DFT results

## Si(111), with one H on each top Si atom, etch step (*Si)SiHCl2 + HF(g) → *SiH + SiHCl2F(g) (HF breaking the last Si-Si back bond), 1.15 nm² cell
transition-state theory on rev-vdW-DF2//r2SCAN+rVV10 results
remark: r2SCAN+rVV10 missed its lab check on barriers
log10 of the rate of passage through the TS in s⁻¹ per free site from the gas-phase reactant at 1 Torr and 25 °C: -17.2
log10 of the rate of passage through the TS in s⁻¹ per free site from the gas-phase reactant at 1 Torr and 250 °C: -8.7
log10 of the rate of passage through the TS in s⁻¹ per free site from the gas-phase reactant at 1 Torr and 600 °C: -4.0
log10 of the rate constant in s⁻¹ for reaction from the adsorbed state at 25 °C: -11.2
log10 of the rate constant in s⁻¹ for reaction from the adsorbed state at 250 °C: -1.5

## α-cristobalite SiO2(101) with 4.9 single silanols per nm², reaction O-AlMe2* + NH2 → O-AlMe(CH2)* + NH3 (hydrogen abstraction by a radical; following O-H* + AlMe3 → O-AlMe2* + CH4; the grafted Al is bonded to one O and one OH of the surface), 1.63 nm² cell
transition-state theory on HSE06-D3(BJ)//r2SCAN+rVV10 results
remark: not checked against measurements; depends by tenths of an eV on whether the radical is hydrogen-bonded; depends on whether the radical takes a hydrogen bond
lg(r/s⁻¹) per vacant site for reaction from the gas phase at 100 °C and 1 Torr: 3.8
lg(r/s⁻¹) per vacant site for reaction from the gas phase at 200 °C and 1 Torr: 3.5
lg(r/s⁻¹) per vacant site for reaction from the gas phase at 300 °C and 1 Torr: 3.3
lg(r/s⁻¹) per vacant site for reaction from the gas phase at 400 °C and 1 Torr: 3.2
log10 of the rate constant (s⁻¹) for reaction from the adsorbed state at 100 °C: 10.3
log10 of the rate constant (s⁻¹) for reaction from the adsorbed state at 200 °C: 10.6